Calculated properties

C4O4Ru in Ibam, #72 by DD-RSH-CAM with spin-orbit coupling => calculated bandgap difference (lowest direct − fundamental, DD-RSH-CAM) 0.04 eV
A15 SbV3 by r2SCAN => formation energy from the elements -0.3 eV/atom
BaPdSn3 in I4mm, #107 by r2SCAN => formation energy from the elements -0.7 eV/atom
AgO8V3 in P21/m, #11 by r2SCAN => density 4.32 g/cm3, decomposition energy (negative if stable) -9 meV per atom, cohesive energy 5.53 eV/atom
CuHfS3Tl in Cmcm, #63 by r2SCAN with the gap of HSE06, with independent particles => optical constant k of the film at 193 nm 1.71, index of refraction of the film at 193 nm 2.18
AgAlSe4Zn2 in I-42m, #121 by r2SCAN+rVV10 => K0 66 GPa
Sr2NiWO6 in I4/m, start: r²SCAN by spin-polarised G0W0 from r2SCAN => energy of the lowest unoccupied d state above the CBM (G0W0 from r2SCAN) 0.00 eV
F7PtY in P21, #4 by r2SCAN0 => total magnetic moment per atom 0.0 μB/atom